{"formula": "HfNb2", "sg": "I4/mmm", "xc": "DFT-r2SCAN", "elastic constant (C11) [GPa]": 223, "elastic constant (C12) [GPa]": 88.1, "elastic constant (C13) [GPa]": 106, "elastic constant (C33) [GPa]": 219, "elastic constant (C44) [GPa]": 8.8, "elastic constant (C66) [GPa]": 44.0}
{"formula": "ordered Sr0.75Ca0.25Al2", "sg": "R3m", "xc": "DFT-r2SCAN", "elastic constant (C11) [GPa]": 109, "elastic constant (C12) [GPa]": 25.7, "elastic constant (C13) [GPa]": 25.8, "elastic constant (C33) [GPa]": 110, "elastic constant (C44) [GPa]": 40.9, "elastic constant (C14) [GPa]": -0.4}
{"formula": "Mg12In6Al", "sg": "R-3", "xc": "DFT-r2SCAN", "elastic constant (C11) [GPa]": 67.5, "elastic constant (C12) [GPa]": 30.5, "elastic constant (C13) [GPa]": 24.3, "elastic constant (C33) [GPa]": 69.9, "elastic constant (C44) [GPa]": 4.2, "elastic constant (C14) [GPa]": -0.7}
{"formula": "Er2Ni2Al", "sg": "Immm", "xc": "DFT-r2SCAN", "elastic constant (C44) [GPa]": 24.3, "elastic constant (C55) [GPa]": 38.8, "elastic constant (C66) [GPa]": 60.8}
{"formula": "Ti5MnIr6", "sg": "P2/m", "xc": "DFT-r2SCAN", "elastic constant (C44) [GPa]": 82.4, "elastic constant (C55) [GPa]": 99.0, "elastic constant (C66) [GPa]": 90.2, "elastic constant (C15) [GPa]": -11.9, "elastic constant (C25) [GPa]": 29.3, "elastic constant (C35) [GPa]": -7.5}
{"formula": "CrFe2", "sg": "P-3m1", "xc": "DFT-r2SCAN", "elastic constant (C11) [GPa]": 338, "elastic constant (C12) [GPa]": 115, "elastic constant (C13) [GPa]": 112, "elastic constant (C33) [GPa]": 369, "elastic constant (C44) [GPa]": 82.8, "elastic constant (C14) [GPa]": -21.7}
{"formula": "Ca4SnSe5", "sg": "C2/m", "xc": "r²SCAN+rVV10", "elastic constant (C44) [GPa]": 29.7, "elastic constant (C55) [GPa]": 37.7, "elastic constant (C66) [GPa]": 48.3, "elastic constant (C15) [GPa]": -6.0, "elastic constant (C25) [GPa]": -10.6, "elastic constant (C35) [GPa]": 15.7}
{"formula": "Mn(BF4)F", "sg": "C2/c", "xc": "r²SCAN+U", "elastic constant (C46) [GPa]": -1.5}
{"formula": "C20H22N4O6", "sg": "P-1", "xc": "r²SCAN+rVV10", "elastic constant (C11) [GPa]": 14.4, "elastic constant (C12) [GPa]": 10.7, "elastic constant (C13) [GPa]": 12.0, "elastic constant (C22) [GPa]": 26.3, "elastic constant (C23) [GPa]": 9.2, "elastic constant (C33) [GPa]": 24.2}
{"formula": "Ti3VFe4", "sg": "P4/mmm", "xc": "DFT-r2SCAN", "elastic constant (C11) [GPa]": 219, "elastic constant (C12) [GPa]": 49.3, "elastic constant (C13) [GPa]": 53.8, "elastic constant (C33) [GPa]": 228, "elastic constant (C44) [GPa]": 66.8, "elastic constant (C66) [GPa]": 69.8}
{"formula": "Ti4V3Mo4", "sg": "C2/m", "xc": "DFT-r2SCAN", "elastic constant (C11) [GPa]": 231, "elastic constant (C12) [GPa]": 140, "elastic constant (C13) [GPa]": 116, "elastic constant (C22) [GPa]": 211, "elastic constant (C23) [GPa]": 112, "elastic constant (C33) [GPa]": 249}
{"formula": "Ca3Au", "sg": "Cmcm", "xc": "DFT-r2SCAN", "elastic constant (C44) [GPa]": 7.0, "elastic constant (C55) [GPa]": 16.8, "elastic constant (C66) [GPa]": 15.8}
{"formula": "V6CrRu", "sg": "Cmmm", "xc": "DFT-r2SCAN", "elastic constant (C44) [GPa]": 98.6, "elastic constant (C55) [GPa]": 32.5, "elastic constant (C66) [GPa]": 18.7}
{"formula": "Cs3RbAu2P2", "sg": "Pm", "xc": "r²SCAN+rVV10", "elastic constant (C11) [GPa]": 34.3, "elastic constant (C12) [GPa]": 12.6, "elastic constant (C13) [GPa]": 26.1, "elastic constant (C22) [GPa]": 28.9, "elastic constant (C23) [GPa]": 17.1, "elastic constant (C33) [GPa]": 35.4}
{"formula": "Ba2Fe4AsP3", "sg": "Amm2", "xc": "DFT-r2SCAN", "elastic constant (C11) [GPa]": 136, "elastic constant (C12) [GPa]": 26.6, "elastic constant (C13) [GPa]": 43.2, "elastic constant (C22) [GPa]": 121, "elastic constant (C23) [GPa]": 39.0, "elastic constant (C33) [GPa]": 95.5}
{"formula": "La8Mg2Al", "sg": "C2/m", "xc": "DFT-r2SCAN", "elastic constant (C11) [GPa]": 63.3, "elastic constant (C12) [GPa]": 16.5, "elastic constant (C13) [GPa]": 11.9, "elastic constant (C22) [GPa]": 59.2, "elastic constant (C23) [GPa]": 22.8, "elastic constant (C33) [GPa]": 62.6}
{"formula": "Sc3IrSi3", "sg": "Pnma", "xc": "DFT-r2SCAN", "elastic constant (C11) [GPa]": 248, "elastic constant (C12) [GPa]": 72.0, "elastic constant (C13) [GPa]": 74.5, "elastic constant (C22) [GPa]": 230, "elastic constant (C23) [GPa]": 97.8, "elastic constant (C33) [GPa]": 247}
{"formula": "Ba2Pd6ZnAs", "sg": "C2/m", "xc": "DFT-r2SCAN", "elastic constant (C11) [GPa]": 118, "elastic constant (C12) [GPa]": 62.1, "elastic constant (C13) [GPa]": 60.3, "elastic constant (C22) [GPa]": 107, "elastic constant (C23) [GPa]": 61.1, "elastic constant (C33) [GPa]": 107}
{"formula": "CaAgF6", "sg": "P-1", "xc": "DFT-r2SCAN", "elastic constant (C24) [GPa]": 3.1, "elastic constant (C25) [GPa]": 1.9, "elastic constant (C26) [GPa]": -4.0, "elastic constant (C34) [GPa]": -20.1, "elastic constant (C35) [GPa]": -4.3, "elastic constant (C36) [GPa]": 0.0}
{"formula": "Mn2Co3Ga", "sg": "P-3m1", "xc": "DFT-r2SCAN", "elastic constant (C11) [GPa]": 347, "elastic constant (C12) [GPa]": 107, "elastic constant (C13) [GPa]": 76.4, "elastic constant (C33) [GPa]": 375, "elastic constant (C44) [GPa]": 95.0, "elastic constant (C14) [GPa]": 41.0}
{"formula": "zinc pyroarsenate", "sg": "C2/m", "xc": "DFT-r2SCAN", "elastic constant (C44) [GPa]": 60.7, "elastic constant (C55) [GPa]": 46.0, "elastic constant (C66) [GPa]": 10.9, "elastic constant (C15) [GPa]": 35.6, "elastic constant (C25) [GPa]": 11.8, "elastic constant (C35) [GPa]": 11.9}
{"formula": "CaAgVO4", "sg": "P21/m", "xc": "DFT-r2SCAN", "remark": "elastically unstable", "elastic constant (C44) [GPa]": -1.0, "elastic constant (C55) [GPa]": 5.9, "elastic constant (C66) [GPa]": -6.9, "elastic constant (C15) [GPa]": -3.7, "elastic constant (C25) [GPa]": 4.3, "elastic constant (C35) [GPa]": 14.6}
{"formula": "cadmium metastannate", "sg": "Pnma", "xc": "DFT-r2SCAN", "elastic constant (C44) [GPa]": 78.2, "elastic constant (C55) [GPa]": 82.8, "elastic constant (C66) [GPa]": 80.2}
{"formula": "Ba2HfO4", "sg": "Pbam", "xc": "DFT-r2SCAN", "elastic constant (C44) [GPa]": 57.5, "elastic constant (C55) [GPa]": 26.7, "elastic constant (C66) [GPa]": 50.8}